First-principles data

Q: What does optB86b-vdW give for a sheet of MoTe2 (two layers, turned 180°, Te over a hollow)?
A: The electron affinity (EA) is 4.0 eV.

Q: What does HSEsol give for a free-standing 2D crystal of InGaTe$_2$ (bilayer, 180° twist, Te on top of In) (remark: doubtful)?
A: The electron affinity (EA) is 4.0 eV.

Q: What does rev-vdW-DF2 give for a sheet of CoCl2 (two layers, parallel, Cl over Cl)?
A: The electron affinity (EA) is 6.3 eV.

Task: estimate the revPBE+D3(BJ) result for a sheet of Al2SeS (two layers, parallel, Se over a hollow) (remark: doubtful).
Answer: electron affinity (EA) 4.1 eV

Q: What does r2SCAN+D3(BJ) give for a free-standing 2D crystal of GaS (bilayer, parallel stacking, S over S)?
A: The electron affinity (EA) is 3.8 eV.

Q: What does PBE+D3(BJ) give for a sheet of MoSe2 (two layers, turned 180°, Se over a hollow)?
A: The electron affinity (EA) is 3.9 eV.

Q: What does PBE+D3(BJ) give for a free-standing 2D crystal of InGaSSe (bilayer, 0° twist, S atop Se) (remark: doubtful)?
A: The electron affinity (EA) is 4.0 eV.

Q: What does LDA give for a sheet of CdF2 (two layers, turned 180°, F over F)?
A: The electron affinity (EA) is 5.8 eV.

Q: What does vdW-DF-cx give for a free-standing 2D crystal of InS (bilayer, 180° twist, S on top of In)?
A: The electron affinity (EA) is 4.6 eV.

Task: estimate the r2SCAN+rVV10 result for a sheet of BiSbSeTe2 (two layers, turned 180°, Te over Se) (remark: doubtful).
Answer: electron affinity (EA) 4.4 eV

Task: estimate the r²SCAN result for a free-standing 2D crystal of WSe$_2$ (bilayer, 0° twist, Se atop W) (remark: doubtful).
Answer: electron affinity (EA) 3.7 eV

Task: estimate the optB88-vdW result for a free-standing 2D crystal of InGaSeTe (bilayer, 0° twist, Te atop In) (remark: doubtful).
Answer: electron affinity (EA) 4.9 eV

Task: estimate the r2SCAN+D3(BJ) result for a free-standing 2D crystal of SnSSe (remark: doubtful).
Answer: electron affinity (EA) 5.0 eV

Task: estimate the rev-vdW-DF2 result for a free-standing 2D crystal of GeSe (bilayer, 0° twist, Ge atop Se) (remark: doubtful).
Answer: electron affinity (EA) 4.6 eV

Task: estimate the HSE06@PBE result for a sheet of Ga2SeS (two layers, turned 180°, S over Se) (remark: doubtful).
Answer: electron affinity (EA) 3.3 eV

Task: estimate the LDA result for a free-standing 2D crystal of InTe (two stacked monolayers, same orientation, tellurium over hollow sites) (remark: doubtful).
Answer: electron affinity (EA) 4.0 eV